Mn2Rb3H9 (R-3c, rhombohedral); r2SCAN meta-GGA; V_zz at the Rb nucleus 3.08 ×10²¹ V/m²; η of the EFG at Rb 0.03; abs(C_Q) for Rb 9.95 MHz; highest NQR transition frequency for Rb 4.98 MHz; V_zz at the Mn nucleus 0.22 ×10²¹ V/m²; η of the EFG at Mn 0.02
CaTeO4 (P2/c, monoclinic); r2SCAN meta-GGA; average QTAIM atomic volume of Ca 11.7 Å³; average QTAIM atomic volume of Te 9.0 Å³; average QTAIM atomic volume of O 14.6 Å³